Simulation summary

Task: estimate the Boltzmann transport at a constant relaxation time (r²SCAN's bands fitted to HSE06's, with spin-orbit coupling) result for Li3Ti8Co3Ni6Sn8 (R3m, no. 160) (temperature: 600, bands: hse06, doping: 21).
Answer: Seebeck coefficient at 600 K and a hole concentration of 10²¹ cm⁻³ in the constant relaxation time approximation 135 μV K⁻¹, hole conductivity effective mass at p = 10²¹ cm⁻³ and 600 K 4.67 mₑ, Fermi surface complexity factor at a hole concentration of 10²¹ cm⁻³ and 600 K 0.4, power factor S²σ at optimal hole doping at 600 K for a relaxation time of 10 fs 13.1 μW/(cm K²), doping-optimized p-type power factor along the most favorable axis at 600 K for a 10 fs scattering time 13.1 μW/(cm K²) and p-type PF_best/PF_worst at 600 K and the optimal doping for the best axis 1.0

Task: estimate the Boltzmann transport at a constant relaxation time (r²SCAN's bands fitted to HSE06's, with spin-orbit coupling) result for AgScOSe (P4/nmm) (temperature: 600, bands: hse06, doping: 21).
Answer: Seebeck coefficient at 600 K and a hole concentration of 10²¹ cm⁻³ in the constant relaxation time approximation 149 μV K⁻¹, hole conductivity effective mass at p = 10²¹ cm⁻³ and 600 K 0.76 mₑ, Fermi surface complexity factor at a hole concentration of 10²¹ cm⁻³ and 600 K 8.0, power factor S²σ at optimal hole doping at 600 K for a relaxation time of 10 fs 83.7 μW/(cm K²), doping-optimized p-type power factor along the most favorable axis at 600 K for a 10 fs scattering time 125.0 μW/(cm K²) and p-type PF_best/PF_worst at 600 K and the optimal doping for the best axis 33.6

Q: What does Boltzmann transport at a constant relaxation time (r²SCAN's bands fitted to HSE06's, with spin-orbit coupling) give for Tl9BiTe6 (I4/m, no. 87) (temperature: 600, bands: hse06, doping: 21)?
A: The Seebeck coefficient at 600 K and a hole concentration of 10²¹ cm⁻³ in the constant relaxation time approximation is 56 μV K⁻¹, the hole conductivity effective mass at p = 10²¹ cm⁻³ and 600 K is 0.71 mₑ, the Fermi surface complexity factor at a hole concentration of 10²¹ cm⁻³ and 600 K is 1.6, the power factor S²σ at optimal hole doping at 600 K for a relaxation time of 10 fs is 29.9 μW/(cm K²), the doping-optimized p-type power factor along the most favorable axis at 600 K for a 10 fs scattering time is 40.0 μW/(cm K²) and the p-type PF_best/PF_worst at 600 K and the optimal doping for the best axis is 1.7.

Task: estimate the Boltzmann transport at a constant relaxation time (r²SCAN's bands fitted to HSE06's, with spin-orbit coupling) result for Ba3PbTe4 (Pmmm, no. 47) (temperature: 600, bands: hse06, doping: 21).
Answer: Seebeck coefficient at 600 K and a hole concentration of 10²¹ cm⁻³ in the constant relaxation time approximation 133 μV K⁻¹, hole conductivity effective mass at p = 10²¹ cm⁻³ and 600 K 1.14 mₑ, Fermi surface complexity factor at a hole concentration of 10²¹ cm⁻³ and 600 K 3.4, power factor S²σ at optimal hole doping at 600 K for a relaxation time of 10 fs 43.8 μW/(cm K²), doping-optimized p-type power factor along the most favorable axis at 600 K for a 10 fs scattering time 96.2 μW/(cm K²) and p-type PF_best/PF_worst at 600 K and the optimal doping for the best axis 7.0

Q: What does Boltzmann transport at a constant relaxation time (r²SCAN's bands fitted to HSE06's, with spin-orbit coupling) give for calcium dioxide (Cmce, no. 64) (temperature: 600, bands: hse06, doping: 21)?
A: The Seebeck coefficient at 600 K and a hole concentration of 10²¹ cm⁻³ in the constant relaxation time approximation is 170 μV K⁻¹, the hole conductivity effective mass at p = 10²¹ cm⁻³ and 600 K is 2.50 mₑ, the Fermi surface complexity factor at a hole concentration of 10²¹ cm⁻³ and 600 K is 1.8, the power factor S²σ at optimal hole doping at 600 K for a relaxation time of 10 fs is 32.6 μW/(cm K²), the doping-optimized p-type power factor along the most favorable axis at 600 K for a 10 fs scattering time is 47.0 μW/(cm K²) and the p-type PF_best/PF_worst at 600 K and the optimal doping for the best axis is 2.1.

Q: What does Boltzmann transport at a constant relaxation time (r²SCAN's bands fitted to HSE06's, with spin-orbit coupling) give for Sc2O2Se (I4/mmm, no. 139) (temperature: 600, bands: hse06, doping: 21)?
A: The Seebeck coefficient at 600 K and a hole concentration of 10²¹ cm⁻³ in the constant relaxation time approximation is 113 μV K⁻¹, the hole conductivity effective mass at p = 10²¹ cm⁻³ and 600 K is 0.53 mₑ, the Fermi surface complexity factor at a hole concentration of 10²¹ cm⁻³ and 600 K is 7.8, the power factor S²σ at optimal hole doping at 600 K for a relaxation time of 10 fs is 75.6 μW/(cm K²), the doping-optimized p-type power factor along the most favorable axis at 600 K for a 10 fs scattering time is 111.5 μW/(cm K²) and the p-type PF_best/PF_worst at 600 K and the optimal doping for the best axis is 28.7.

Task: estimate the Boltzmann transport at a constant relaxation time (r²SCAN's bands fitted to HSE06's, with spin-orbit coupling) result for TiNbMoSb2Te5 (Cm, no. 8) (temperature: 600, bands: hse06, doping: 21).
Answer: Seebeck coefficient at 600 K and a hole concentration of 10²¹ cm⁻³ in the constant relaxation time approximation 95 μV K⁻¹, hole conductivity effective mass at p = 10²¹ cm⁻³ and 600 K 1.44 mₑ, Fermi surface complexity factor at a hole concentration of 10²¹ cm⁻³ and 600 K 1.3, power factor S²σ at optimal hole doping at 600 K for a relaxation time of 10 fs 20.2 μW/(cm K²), doping-optimized p-type power factor along the most favorable axis at 600 K for a 10 fs scattering time 23.3 μW/(cm K²) and p-type PF_best/PF_worst at 600 K and the optimal doping for the best axis 1.5

Q: What does Boltzmann transport at a constant relaxation time (r²SCAN's bands fitted to HSE06's, with spin-orbit coupling) give for RbCu3O2 (P-3m1, no. 164) (temperature: 600, bands: hse06, doping: 21)?
A: The Seebeck coefficient at 600 K and a hole concentration of 10²¹ cm⁻³ in the constant relaxation time approximation is 130 μV K⁻¹, the hole conductivity effective mass at p = 10²¹ cm⁻³ and 600 K is 1.32 mₑ, the Fermi surface complexity factor at a hole concentration of 10²¹ cm⁻³ and 600 K is 2.6, the power factor S²σ at optimal hole doping at 600 K for a relaxation time of 10 fs is 36.5 μW/(cm K²), the doping-optimized p-type power factor along the most favorable axis at 600 K for a 10 fs scattering time is 55.0 μW/(cm K²) and the p-type PF_best/PF_worst at 600 K and the optimal doping for the best axis is 237.7.

Task: estimate the Boltzmann transport at a constant relaxation time (r²SCAN's bands fitted to HSE06's, with spin-orbit coupling) result for tetraphosphorus triselenide (R3m, no. 160) (temperature: 600, bands: hse06, doping: 21).
Answer: Seebeck coefficient at 600 K and a hole concentration of 10²¹ cm⁻³ in the constant relaxation time approximation 166 μV K⁻¹, hole conductivity effective mass at p = 10²¹ cm⁻³ and 600 K 1.48 mₑ, Fermi surface complexity factor at a hole concentration of 10²¹ cm⁻³ and 600 K 3.7, power factor S²σ at optimal hole doping at 600 K for a relaxation time of 10 fs 52.7 μW/(cm K²), doping-optimized p-type power factor along the most favorable axis at 600 K for a 10 fs scattering time 66.5 μW/(cm K²) and p-type PF_best/PF_worst at 600 K and the optimal doping for the best axis 2.6

Q: What does Boltzmann transport at a constant relaxation time (r²SCAN's bands fitted to HSE06's, with spin-orbit coupling) give for CsScSe2 (R-3m) (temperature: 600, bands: hse06, doping: 21)?
A: The Seebeck coefficient at 600 K and a hole concentration of 10²¹ cm⁻³ in the constant relaxation time approximation is 62 μV K⁻¹, the hole conductivity effective mass at p = 10²¹ cm⁻³ and 600 K is 1.15 mₑ, the Fermi surface complexity factor at a hole concentration of 10²¹ cm⁻³ and 600 K is 0.9, the power factor S²σ at optimal hole doping at 600 K for a relaxation time of 10 fs is 12.8 μW/(cm K²), the doping-optimized p-type power factor along the most favorable axis at 600 K for a 10 fs scattering time is 17.9 μW/(cm K²) and the p-type PF_best/PF_worst at 600 K and the optimal doping for the best axis is 6.9.

Q: What does Boltzmann transport at a constant relaxation time (r²SCAN's bands fitted to HSE06's, with spin-orbit coupling) give for hexagonal strontium nickelate (P6_3/mmc, no. 194) (temperature: 600, bands: hse06, doping: 21)?
A: The Seebeck coefficient at 600 K and a hole concentration of 10²¹ cm⁻³ in the constant relaxation time approximation is 238 μV K⁻¹, the hole conductivity effective mass at p = 10²¹ cm⁻³ and 600 K is 3.13 mₑ, the Fermi surface complexity factor at a hole concentration of 10²¹ cm⁻³ and 600 K is 3.1, the power factor S²σ at optimal hole doping at 600 K for a relaxation time of 10 fs is 50.9 μW/(cm K²), the doping-optimized p-type power factor along the most favorable axis at 600 K for a 10 fs scattering time is 66.5 μW/(cm K²) and the p-type PF_best/PF_worst at 600 K and the optimal doping for the best axis is 3.4.

Task: estimate the Boltzmann transport at a constant relaxation time (r²SCAN's bands fitted to HSE06's, with spin-orbit coupling) result for K3SbSe3 (P213) (temperature: 600, bands: hse06, doping: 21).
Answer: Seebeck coefficient at 600 K and a hole concentration of 10²¹ cm⁻³ in the constant relaxation time approximation 172 μV K⁻¹, hole conductivity effective mass at p = 10²¹ cm⁻³ and 600 K 13.23 mₑ, Fermi surface complexity factor at a hole concentration of 10²¹ cm⁻³ and 600 K 0.2, power factor S²σ at optimal hole doping at 600 K for a relaxation time of 10 fs 6.5 μW/(cm K²), doping-optimized p-type power factor along the most favorable axis at 600 K for a 10 fs scattering time 6.5 μW/(cm K²) and p-type PF_best/PF_worst at 600 K and the optimal doping for the best axis 1.0

Q: What does Boltzmann transport at a constant relaxation time (r²SCAN's bands fitted to HSE06's, with spin-orbit coupling) give for KCuO (Cmcm, no. 63) (temperature: 600, bands: hse06, doping: 21)?
A: The Seebeck coefficient at 600 K and a hole concentration of 10²¹ cm⁻³ in the constant relaxation time approximation is 145 μV K⁻¹, the hole conductivity effective mass at p = 10²¹ cm⁻³ and 600 K is 0.99 mₑ, the Fermi surface complexity factor at a hole concentration of 10²¹ cm⁻³ and 600 K is 5.0, the power factor S²σ at optimal hole doping at 600 K for a relaxation time of 10 fs is 64.1 μW/(cm K²), the doping-optimized p-type power factor along the most favorable axis at 600 K for a 10 fs scattering time is 192.3 μW/(cm K²) and the p-type PF_best/PF_worst at 600 K and the optimal doping for the best axis is 1000.

Q: What does Boltzmann transport at a constant relaxation time (r²SCAN's bands fitted to HSE06's, with spin-orbit coupling) give for Mg2NiO4 (Imma, no. 74) (temperature: 600, bands: hse06, doping: 21)?
A: The Seebeck coefficient at 600 K and a hole concentration of 10²¹ cm⁻³ in the constant relaxation time approximation is 213 μV K⁻¹, the hole conductivity effective mass at p = 10²¹ cm⁻³ and 600 K is 3.13 mₑ, the Fermi surface complexity factor at a hole concentration of 10²¹ cm⁻³ and 600 K is 2.3, the power factor S²σ at optimal hole doping at 600 K for a relaxation time of 10 fs is 40.9 μW/(cm K²), the doping-optimized p-type power factor along the most favorable axis at 600 K for a 10 fs scattering time is 98.6 μW/(cm K²) and the p-type PF_best/PF_worst at 600 K and the optimal doping for the best axis is 7.2.

Q: What does Boltzmann transport at a constant relaxation time (r²SCAN's bands fitted to HSE06's, with spin-orbit coupling) give for marcasite-type ruthenium diphosphide (Pnnm, no. 58) (temperature: 600, bands: hse06, doping: 21)?
A: The Seebeck coefficient at 600 K and a hole concentration of 10²¹ cm⁻³ in the constant relaxation time approximation is 92 μV K⁻¹, the hole conductivity effective mass at p = 10²¹ cm⁻³ and 600 K is 0.46 mₑ, the Fermi surface complexity factor at a hole concentration of 10²¹ cm⁻³ and 600 K is 6.6, the power factor S²σ at optimal hole doping at 600 K for a relaxation time of 10 fs is 48.7 μW/(cm K²), the doping-optimized p-type power factor along the most favorable axis at 600 K for a 10 fs scattering time is 84.0 μW/(cm K²) and the p-type PF_best/PF_worst at 600 K and the optimal doping for the best axis is 2.6.